Cs2KMnO4 (space group P21/m) (species: O2, start: crystal) was studied in DFT-r2SCAN, where its ΔE for O2 release equals 7.05 eV per molecule and its first-step weight loss due to O2 release equals 3.5 %.